Calculated properties

At the HSE06 on r2SCAN geometries level, an O atom (bonded to 2 In and 1 Zn; 3.22 Å from the defect) at interstitial H (charge -1; as H on metal; nearest metals In at 1.8 Å, Zn at 2.0 Å, Zn at 2.5 Å, Ga at 3.2 Å and Zn at 3.2 Å) in a-InGaZnO4 model prepared by cooling at 270 K/ps (remark: such values missed their lab check; a learned potential made the glass; usually not the lowest form at this charge; includes a lasting rearrangement of the glass) shows an oxygen-17 quadrupolar coupling C_Q of 4.74 MHz.